Calculations on MgCd3Zn2Te3Se3 (No. 8) with WC (remark: doubtful: it includes the strain energy of another functional's geometry) yield a ΔH_mix relative to MgCd3Zn2Se6 (Cm) and MgCd3Zn2Te6 (Cm) of 13.70 meV per atom.